Calculations on the monoclinic Cu5Pt (010) surface (#12) (11.8 Å thick film) with r2SCAN yield a total density of states (TDOS) at E_F of 0.320 states/eV per atom.
Calculations on the (010) surface of CaHfSi2 (Amm2) (10.0 Å film) with rVV10 yield a total density of states (TDOS) at E_F of 0.570 states/eV per atom.
With PBEsol, we obtain for the orthorhombic nickel monosilicide (010) surface (#59) (4.9 Å thick film) a total density of states (TDOS) at E_F of 0.490 states/eV per atom.
Calculations on orthorhombic Nb2Zr (#69) with r²SCAN+SOC yield a total density of states (TDOS) at E_F of 1.521 states/eV per atom and an average Fermi velocity of 4.140 10⁵ m/s.
Calculations on a sheet of monoclinic SnTiSe4 (#10) (4-layer slab) with LDA yield a total density of states (TDOS) at E_F of 0.297 states/eV per atom.
Calculations on a sheet of WVS4 (Pmmn) (2 layers) with rev-vdW-DF2 yield a total density of states (TDOS) at E_F of 0.470 states/eV per atom.
Calculations on the face-centered cubic cobalt (111) surface (14.2 Å thick film) with PBE yield a total density of states (TDOS) at E_F of 1.206 states/eV per atom, a spin polarisation in the vicinity of the Fermi level of -74.91 % and a maximum site-projected spin moment of 1.843 μ_B.
With r2SCAN, we obtain for a sheet of tetragonal CuSnO2 (#99) (2-layer slab) (remark: doubtful) a total density of states (TDOS) at E_F of 0.239 states/eV per atom.
With r2SCAN, we obtain for the (010) surface of CsK4 (C2/m) (7.4 Å film) a total density of states (TDOS) at E_F of 0.787 states/eV per atom.
With PBEsol, we obtain for FeB-type TiSi (Pnma) a total density of states (TDOS) at E_F of 0.257 states/eV per atom.
With r²SCAN+SOC, we obtain for cubic Ru2TaSc (#225) a total density of states (TDOS) at E_F of 0.099 states/eV per atom.
With PBE+D3(BJ), we obtain for a sheet of hexagonal tantalum diselenide (#194) (2-layer slab) a total density of states (TDOS) at E_F of 0.912 states/eV per atom.
With PBE, we obtain for the (001) surface of TiAl2 (I41/amd) (6.0 Å film) a total density of states (TDOS) at E_F of 0.363 states/eV per atom.
With PBE+D4, we obtain for a sheet of rhombohedral SbGaSe2Te (#160) (3-layer slab) a total density of states (TDOS) at E_F of 0.136 states/eV per atom.
With optB86b-vdW, we obtain for a sheet of rhombohedral TiPS3 (#148) (1-layer slab) (remark: doubtful) a total density of states (TDOS) at E_F of 0.613 states/eV per atom, a spin polarisation in the vicinity of the Fermi level of 27.40 % and a maximum site-projected spin moment of 0.587 μ_B.
With RPBE, we obtain for the tungsten (111) surface (4.6 Å thick film) (remark: doubtful) a total density of states (TDOS) at E_F of 0.602 states/eV per atom.
Calculations on the (11-20) surface of YAl2Si2 (P-3m1) (10.4 Å film) with RPBE yield a total density of states (TDOS) at E_F of 0.288 states/eV per atom.
Calculations on the hexagonal NbTaC2 (11-20) surface (#187) (3.7 Å thick film) with PBE yield a total density of states (TDOS) at E_F of 0.268 states/eV per atom.
With PBE, we obtain for the orthorhombic titanium disilicide (010) surface (#71) (8.5 Å thick film) a total density of states (TDOS) at E_F of 0.349 states/eV per atom.
With PBE, we obtain for the orthorhombic InCa2N (001) surface (#63) (10.0 Å thick film) (remark: doubtful) a total density of states (TDOS) at E_F of 0.398 states/eV per atom.
Calculations on the rhombohedral Al7Ga (11-20) surface (#166) (6.9 Å thick film) with LDA (remark: doubtful) yield a total density of states (TDOS) at E_F of 0.292 states/eV per atom.
Calculations on the tetragonal molybdenum disilicide (110) surface (11.3 Å thick film) with PBEsol yield a total density of states (TDOS) at E_F of 0.339 states/eV per atom.
Calculations on the (100) surface of CoNiB2 (Pmn21) (5.9 Å film) with PBEsol yield a total density of states (TDOS) at E_F of 0.629 states/eV per atom.
Calculations on the trigonal Co2Ru (0001) surface (#164) (12.2 Å thick film) with LDA (remark: not the ground state) yield a total density of states (TDOS) at E_F of 1.729 states/eV per atom, a spin polarisation in the vicinity of the Fermi level of -32.21 % and a maximum site-projected spin moment of 1.331 μ_B.
With PBE+D3(BJ), we obtain for hexagonal NbSSe (#186) a total density of states (TDOS) at E_F of 0.992 states/eV per atom.
Calculations on the tetragonal La3PTe2 (110) surface (#139) (9.5 Å thick film) with PBEsol (remark: doubtful) yield a total density of states (TDOS) at E_F of 0.373 states/eV per atom.
With SCC-DFTB (tight binding), we obtain for the orthorhombic AgSi4 (100) surface (#69) (9.8 Å thick film) a total density of states (TDOS) at E_F of 0.157 states/eV per atom.
With PBE, we obtain for the orthorhombic ZrCaSi2 (010) surface (#38) (10.2 Å thick film) a total density of states (TDOS) at E_F of 0.696 states/eV per atom.
Calculations on rock-salt TiN (Fm-3m) with LDA yield a total density of states (TDOS) at E_F of 0.410 states/eV per atom and an average Fermi velocity of 7.286 10⁵ m/s.
With r2SCAN, we obtain for a (11-20) film of NbSiC2 (thickness ≈ 8 Å, Ti substituted for the outermost Nb) a total density of states (TDOS) at E_F of 0.408 states/eV per atom.
Calculations on a (001) film of TaSi2 (about 8 Å thick) with PBEsol (remark: doubtful) yield a total density of states (TDOS) at E_F of 0.400 states/eV per atom.
With PBEsol, we obtain for rhombohedral Si2CGe (#160) a total density of states (TDOS) at E_F of 0.231 states/eV per atom and an average Fermi velocity of 8.259 10⁵ m/s.